First-principles data

Q: What does transition-state theory on optB88-vdW//r²SCAN+rVV10 give for the reaction [C2H2N3]* + HfCp(NMe2)3 → NMe2* + [C2H2N3]Hf(C5H5)(NMe2)2 (HfCp(NMe2)3 = (cyclopentadienyl)tris(dimethylamido)hafnium) at a full inhibitor layer of 1,2,4-triazole (bound by triazole + OH* → C2H2N3* + H2O; 3.4 per nm²), less one molecule per cell, on amorphous SiO2 with 4.1 OH per nm² (1.45 nm² cell, gas at 10 Pa) (remark: not checked against measurements; a higher saddle may lie on the way; an unconfirmed saddle; one patch of a glass that a learned potential made; the slab has a lower form; with estimated vibrations)?
A: The decadic logarithm of the rate coefficient in s⁻¹ for reaction out of the adsorbed state at 250 °C is 4.9.

Q: What does rev-vdW-DF2 give for an ordered monolayer of the thiol C18H38S (R-SH → RS* + ½ H2, R = octadecyl) on adsorbate-free Pt(111) surface (5 molecules/nm², 1 per cell) (remark: not checked against measurements)?
A: The ΔE_rxn per molecule (vs uncoated surface + gas, negative if favourable) is -2.81 eV, the areal reaction energy ΔE/A (uncoated surface and gas as reference, ΔE < 0 favorable) is -14.0 eV/nm² and the work function of the bare surface is 5.99 eV.